{"formula": "amorphous In-Ga oxide (In:Ga = 3:1)", "case": "Ga atom (neighbours O at 1.80, 1.84 and 1.85 Å; H at 1.62 Å; nearest metal Ga at 3.15 Å; 1.62 Å from the defect) at an O vacancy holding two H (charge 0; as two H on metals; the missing O was bonded to 2 In and 2 Ga; nearest metals Ga at 2.1 Å, In at 2.1 Å, Ga at 2.2 Å, In at 2.5 Å and Ga at 3.3 Å)", "xc": "r²SCAN ΔSCF", "remark": "not checked against measurements; a learned potential made the glass", "core-level Ga 2p binding-energy shift (relative to its element's mean in the defect-free film) [eV]": -0.26}
{"formula": "Ni/Si-terminated NiSi(010) with one Ni atom 1.6 Å below the surface replaced by Ru", "case": "indices refer to a cell with b < a < c", "xc": "rev-vdW-DF2", "height of Ru above the clean surface's top atoms [Å]": -1.51, "displacement of Ru from the lattice site [Å]": 0.14, "distance from Ru to the nearest Si [Å]": 2.32, "distance from Ru to the nearest Ni [Å]": 2.69, "Bader charge of Ru [e]": -1.05, "largest displacement of a host atom [Å]": 0.15}
{"formula": "(benzene)(1,3-cyclohexadiene)ruthenium adsorbed on Si(100)-(2×1), with one Cl on each dimer atom", "case": "0.85 intact molecules per nm²", "xc": "HSE06-D3//r²SCAN+rVV10", "remark": "not checked against measurements; the gap nearly closes, so it's sensitive to the cell and method", "adsorption energy (negative if bound) [eV]": -0.61}
{"formula": "amorphous In2O3", "case": "O atom (bonded to 3 In; 1.91 Å from the defect) at interstitial H (charge +1; as a hydroxyl; nearest metals In at 2.9 Å, In at 2.9 Å, In at 2.9 Å, In at 3.1 Å and In at 3.1 Å)", "xc": "LAK on r²SCAN geometries", "remark": "such values missed their lab check; a learned potential made the glass", "quadrupole coupling C_Q of ¹⁷O [MHz]": 2.94}